First-principles data

crystal, symmetry, system, theory, remark, result
B₂Ga₂Ru₃, "Cmmm, no. 65", uniaxially strained by +1.2% along [001], PBEsol+DMFT, -, largest lasting moment of a d shell in the paramagnet 0.141 μB; largest instantaneous moment of a d shell 1.508 μB; mass enhancement of the quasiparticles 1.182
Ru13Ir3, P4/mmm, on the lattice of Fe13Ir3, HSE06, -, computed band gap 0.00 eV
CsGaO₂, "Fd3̄m, no. 227", -, r2SCAN+rVV10, -, formation energy -2.02 eV per atom
calcite-type indium(III) borate, -, uniaxially strained by -1% along [11̄00], GGA-PBEsol, -, "energy relative to the unstrained cell 0.788 meV/atom; uniaxial stress, positive in tension -2.218 GPa"
Pt7Cu, Fm-3m, "+3% biaxial strain in the (001) plane, other dimensions held", PET-OMat-S (machine-learned potential), -, "energy relative to the unstrained cell 37.08 meV/atom; mean in-plane stress, positive in tension 12.14 GPa"
Ni₃Te₄, "R3̄m, no. 166", -, SCAN, -, computed band gap 0.00 eV
RbIrPO6, P312, -, r²SCAN, -, density of states within about 0.2 eV of the Fermi level 0.288 states/eV per atom; spin polarisation near the Fermi level 58.18 %; largest spin moment on one atom 1.351 μB
Sc8Cd3Ag, C2/m, +3.38% shear strain between [010] and [100], mBEEF, -, density of states within about 0.4 eV of the Fermi level 1.298 states/eV per atom
NbPd, P4/nmm, -, PET-MAD-S 1.6 (machine-learned potential), -, lowest optical phonon at the zone centre (negative if imaginary) 130.5 cm⁻¹
calcium dibromide (CaBr₂), "R3̄m, no. 166", -, rev-vdW-DF2, -, hole mass (harmonic mean over directions) 0.921 m_e
Pb4Cd2O4BrCl3, P1, -, r2SCAN+rVV10+SOC, -, electron effective mass 0.51 electron masses
Ca3GeO5, P-43m, on the lattice of Sr3GeO5, RS-DDH, -, computed smallest direct gap 4.636 eV
CaFeRhP2, F222, F222 order, r²SCAN, -, formation energy -0.89 eV per atom
MoN₅Zr₅, "C2/m, no. 12", -, GGA-PBEsol, -, volume 12.5 Å³ per atom
Mg2Ni2Al, Immm, +4.5% shear strain between [001] and [100], r²SCAN, -, density of states within about 0.2 eV of the Fermi level 0.419 states/eV per atom; energy relative to the unstrained cell 4.735 meV/atom; shear stress 2.218 GPa
Co2PdSiO4, Fmm2, "+3% biaxial strain in the (001) plane, other dimensions held", r²SCAN, -, magnetic moment 0.75 μB per atom
HfNi₂Si₂, "I4/mmm, no. 139", uniaxially strained by +0.5% along [110], r²SCAN, -, volume 13.3 Å³ per atom
indium antimonate (InSbO₄), "Cmcm, no. 63", -, GGA-PBEsol, -, bulk modulus 59 GPa
Co₃Ir, "C2/m, no. 12", -, SevenNet-0 (machine-learned potential), -, formation energy 0.03 eV per atom
GST-124 (GeSb₂Te₄), "R3̄m, no. 166", under biaxial strain of +3% in the (0001) plane, GGA-PBEsol, -, "density of states within about 0.2 eV of the Fermi level 0.459 states/eV per atom; mean in-plane stress, positive in tension 1.094 GPa"
Fe₃N₂, "R3̄c, no. 167", -, GGA-PBEsol, -, elastic constant C33 379.1 GPa; elastic constant C44 84.78 GPa; Poisson's ratio (Hill average) 0.436; longitudinal speed of sound in a polycrystal 7.060 km/s; transverse speed of sound in a polycrystal 2.377 km/s; elastic Debye temperature 396.6 K
Cr₂Ta₅, "R3̄m, no. 166", -, optB86b-vdW, -, density of states within about 0.2 eV of the Fermi level 1.080 states/eV per atom
CdCl₆CrTl, "P312, no. 149", -, SevenNet-0 (machine-learned potential), without LO-TO splitting, highest zone-center phonon 309 cm⁻¹
LiOTl, "P6₃mc, no. 186", -, MVS, -, electron effective mass 0.22 electron masses